DFT results

RPBE//rev-vdW-DF2 run on the reaction AlH3I* → AlH2I* + H* on Cu(111) (remark: this method puts whole depositions too far uphill; a bond is so stretched that an adsorbate may be little more than its pieces) finished: ΔE_rxn (species adsorbed separately) = -0.23 eV
optB88-vdW//rev-vdW-DF2 run on decomposition CH₃C(O)CHC(CH₂)O* → CH₂C(O)CHC(CH₂)O* + H* over Si-terminated PtSi(011), indexed with b < a < c (remark: not checked against measurements) finished: ΔE_rxn (species adsorbed separately) = -0.30 eV
rev-vdW-DF2//r²SCAN+rVV10 run on Ru (0001), bare, reaction [C5H7O2]* + Ru(PhEt)(Et-chd) → [C5H7O2]Ru(PhEt)* + Et-chd (Ru(PhEt)(Et-chd) = (1-ethyl-1,4-cyclohexadiene)(ethylbenzene)ruthenium) at a full inhibitor layer of acetylacetone (enol) (bound by Hacac → C5H7O2* + ½ H2; 2.5 per nm²), less one molecule per cell,, A = 1.57 nm² per cell (remark: not checked against measurements; other bonds change too) finished: reaction energy to the fully separated products, referenced to the separated reactants = -0.67 eV
rev-vdW-DF2 run on the reaction SiClI2* → SiI2* + Cl* on Ni-terminated δ-Ni2Si(100) (axes b < a < c) (remark: not checked against measurements; a bond is so stretched that an adsorbate may be little more than its pieces) finished: ΔE_rxn (species adsorbed separately) = -0.15 eV
RPBE//rev-vdW-DF2 run on elementary step CCO* + * → CO* + C* on Mo(111) (remark: not checked against measurements) finished: ΔE_rxn (species adsorbed separately) = 0.52 eV
RPBE//rev-vdW-DF2 run on the reaction Al(N(CH3)2)Cl* → AlCl* + N(CH3)2* on Al/Rh-terminated RhAl(110) (remark: this method puts whole depositions too far uphill) finished: ΔE_rxn (species adsorbed separately) = 0.56 eV
optB88-vdW//r²SCAN+rVV10 run on a-HfO₂ slab with 6.7 surface OH per nm², reaction MoCl5 → MoCl4* + Cl* at a full inhibitor layer of ethanol (bound by EtOH + OH* → C2H5O* + H2O; 5.9 per nm²), less one molecule per cell,, A = 1.19 nm² per cell (remark: not checked against measurements; in the adsorbed product the ligand only bridges to the surface; one patch of a glass that a learned potential made; other bonds change too) finished: ΔE, separated reactants → adsorbed products = -0.68 eV
rev-vdW-DF2 run on reaction Rh(CH2CHCHCH2)(Cp)* + O* → Rh(CH2CHCCH2)(Cp)* + OH* on Rh(211) (remark: this method puts whole depositions too far uphill) finished: ΔE_rxn (species adsorbed separately) = -0.88 eV
optB88-vdW//rev-vdW-DF2 run on SiBrI(ads) → SiI(ads) + Br(ads) on Si-terminated NbSi₂(101̄2) (remark: not checked against measurements; a pose with a barely broken bond is lower) finished: ΔE_rxn (species adsorbed separately) = -0.87 eV
r²SCAN+rVV10//rev-vdW-DF2 run on reaction Ta((CH3)3CN)(N(CH3)2)3* → Ta((CH3)3CN)(N(CH3)2)2* + N(CH3)2* on Al-terminated Al3Ta(110) (remark: this method puts whole depositions too far uphill) finished: ΔE_rxn (species adsorbed separately) = -0.63 eV
r²SCAN+rVV10//rev-vdW-DF2 run on conversion of Co(CH₃CH(CH₃)NC(CH₂)NCH(CH₃)CH₃) to Co plus CH₃CH(CH₃)NC(CH₂)NCH(CH₃)CH₃ (all adsorbed) on a CoSi₂(111) slab terminated by Si atoms (remark: this method puts whole depositions too far uphill) finished: ΔE_rxn (species adsorbed separately) = -0.30 eV
rev-vdW-DF2//r²SCAN+rVV10 run on a-TiO₂ slab with 4.1 surface OH per nm², reaction O-H* + Ru(EtCp)2 → O-Ru(EtCp)* + EtCpH (Ru(EtCp)2 = bis(ethylcyclopentadienyl)ruthenium) at a full inhibitor layer of bis(dimethylamino)dimethylsilane (bound by SiMe2(NMe2)2 + H* → SiC4H12N* + C2H7N; 2.0 per nm²), A = 1.46 nm² per cell (remark: not checked against measurements; one patch of a glass that a learned potential made) finished: ΔE, separated reactants → adsorbed products = 1.14 eV, reaction energy to the fully separated products, referenced to the separated reactants = 1.92 eV
PBE0-D3(BJ) on r²SCAN+rVV10 geometries run on a-SiCN:H with 39 at.% H (modeled as Si₃₆N₂₂C₂₈H₅₄), reaction Si-C + HBr → Si-Br + H-C of one molecule with one Si-C bond, at one 1.87 Å bond picked for a low product, with the attacked Si bonded to 1 H, 1 N and 2 C, and the leaving C to 4 Si at angles of 104°, 108° and 129° to the bond (remark: the same calculation in r2SCAN+rVV10 missed its lab check on reaction energies; the glass is a bond-switching model) finished: E(product) − E(empty glass) − E(free molecule) = -1.58 eV
RPBE//r²SCAN+rVV10 run on bare TiN(100), reaction IiPr → C9H15N2* + H* (by C-H scission, with the H going to the surface's N; IiPr = 1,3-diisopropylimidazol-2-ylidene), 1.16 nm² cell (remark: not checked against measurements) finished: ΔE, separated reactants → adsorbed products = 1.26 eV
rev-vdW-DF2 run on NH₂NH* → NH₂N* + H* on the Mo/N-terminated β-Mo₂N(001) surface (remark: not checked against measurements) finished: ΔE_rxn (species adsorbed separately) = -0.12 eV
rev-vdW-DF2 run on OSiO(ads) → SiO(ads) + O(ads) on Si-terminated C54-phase TiSi₂(111) (remark: not checked against measurements) finished: ΔE_rxn (species adsorbed separately) = 0.13 eV
HSE06-D3(BJ)//r²SCAN+rVV10 run on amorphous Al2O3 with 7.2 OH per nm², reaction CHO2* + H* → H2 + CO2* at a full inhibitor layer of HCOOH (bound by HCOOH + OH* → CHO2* + H2O; 4.5 per nm²), 1.11 nm² cell (remark: r2SCAN+rVV10 missed its lab check on layers' densities and losses; a product that is written as adsorbed lies loose; one patch of a glass that a learned potential made; other bonds change too; the initial surface has a lower form; the slab has a lower form) finished: reaction energy after desorption of the gaseous product = 1.13 eV
rev-vdW-DF2//r²SCAN+rVV10 run on Ge(110) surface with its remaining dangling bonds terminated by H, reaction GeH3* → GeH* + H2(g) (elimination from an adsorbed fragment; the group's H leaves with one of its own H atoms) at two bonded surface atoms (Ge-GeH3 and Ge-H), A = 1.36 nm² per surface cell (remark: not checked against measurements; the surface rearranged as it relaxed) finished: energy change of reaction, final state = separated products = 1.20 eV, energy of reaction to the adsorbed products (desorption not included) = 1.17 eV, energy required to desorb the gaseous product = 0.03 eV
RPBE//rev-vdW-DF2 run on reaction AlCpCl2* → AlCl2* + (Cp)* on Al/Co-terminated CoAl(110) (remark: this method puts whole depositions too far uphill) finished: ΔE_rxn (species adsorbed separately) = 0.17 eV
optB88-vdW//rev-vdW-DF2 run on BN* → B* + N* on Ru/Si-terminated CsCl-type RuSi(110) (remark: not checked against measurements; the surface itself rearranges) finished: ΔE_rxn (species adsorbed separately) = 1.11 eV
rev-vdW-DF2 run on the reaction NH* → H* + N* on Si-terminated NiSi2(111) (remark: not checked against measurements) finished: ΔE_rxn (species adsorbed separately) = 0.71 eV
r²SCAN+rVV10//rev-vdW-DF2 run on the reaction CH3NH* → CH3N* + H* on Al-terminated RuAl(100) (remark: not checked against measurements) finished: ΔE_rxn (species adsorbed separately) = 0.77 eV
r²SCAN+rVV10//rev-vdW-DF2 run on reaction cyclo[C(CCH2)CCHCHCH]* → cyclo[C(C)CCHCHCH]* + CH2* on Ni/Si-terminated NiSi(111) (remark: not checked against measurements; the surface itself rearranges) finished: ΔE_rxn (species adsorbed separately) = -0.21 eV
RPBE//r²SCAN+rVV10 run on otherwise H-covered Si(110), reaction SnCl2(g) → SnCl2* (addition to dangling bonds; the Sn atom bridges the two sites) at two bonded surface atoms (bare Si and bare Si), 1.25 nm² cell (remark: not checked against measurements) finished: energy of the product relative to the separated reactants = -0.39 eV
r²SCAN+rVV10//rev-vdW-DF2 run on the reaction cyclo[C(CC)CCHCHCH]* → CCHCHCHCCC* on Al/Ni-terminated NiAl(110) (remark: not checked against measurements) finished: ΔE_rxn (species adsorbed separately) = 0.58 eV
r²SCAN+rVV10 run on methylated amorphous SiO2 (a model of SiOCH), with 2.8 Si-CH3 and 1.4 OH per nm², reaction [C2H3O2]* + Ru(cymene)(chd) → [C2H3O2]Ru(cymene)* + chd (Ru(cymene)(chd) = (1,3-cyclohexadiene)(p-cymene)ruthenium) at a full inhibitor layer of acetic acid (bound by AcOH + OH* → C2H3O2* + H2O; 0.7 per nm²), 1.45 nm² cell (remark: not checked against measurements; one patch of a glass that a learned potential made; the slab may have a lower form) finished: reaction energy to the fully separated products, referenced to the separated reactants = 2.16 eV
rev-vdW-DF2 on r²SCAN+rVV10 geometries run on glassy ZrO₂, reaction Zr-O + HCl → Zr-Cl + H-O of one molecule with one Zr-O bond, for one representative 2.02 Å Zr–O bond, attacked Zr coordinated by 7 O, leaving O by 3 Zr, at 107° and 145° to the breaking bond (remark: the same calculation in r2SCAN+rVV10 missed its lab check on reaction energies; a learned potential made the glass; other bonds change too; the search is unsure in glasses with a metal; the molecule falls apart with no barrier; the attacked bond doesn't fully break) finished: E(product) − E(empty glass) − E(free molecule) = 1.13 eV
r²SCAN+rVV10//rev-vdW-DF2 run on PF₂O* → PF₂* + O* on Co(0001) (remark: not checked against measurements) finished: ΔE_rxn (species adsorbed separately) = 0.42 eV
r²SCAN+rVV10//rev-vdW-DF2 run on CH₃C(CH₂)N(ads) → CH₃C(CH)N(ads) + H(ads) on Si-terminated Mo₃Si(110) (remark: not checked against measurements) finished: ΔE_rxn (species adsorbed separately) = 0.07 eV
r²SCAN+rVV10//rev-vdW-DF2 run on Ir(CH₂CHCH₂)₂(CH₂CCH₂)* dissociation into Ir(CH₂CHCH₂)₂* and CH₂CCH₂* on Ir(211) (remark: this method puts whole depositions too far uphill) finished: ΔE_rxn (species adsorbed separately) = -0.53 eV
rev-vdW-DF2 run on the reaction Al(CH3)2ClI* → Al(CH3)ClI* + CH3* on Al-terminated θ-CuAl2(001) (remark: this method puts whole depositions too far uphill) finished: ΔE_rxn (species adsorbed separately) = -0.27 eV
r²SCAN+rVV10 run on carbon-doped oxide (SiCOH) with two CH3 for every three Si (amorphous Si₂₇C₁₈O₄₅H₅₄ model), reaction Si-CH3 + HBr → Si-Br + CH4 of one molecule with one Si-CH3 bond, minimum over the sampled bonds of this type (remark: this method missed its lab check on reaction energies; the glass is a bond-switching model) finished: energy change on reaction (starting from the free gas and the empty glass, by-product lost to the gas phase, negative if energetically favoured) = -1.10 eV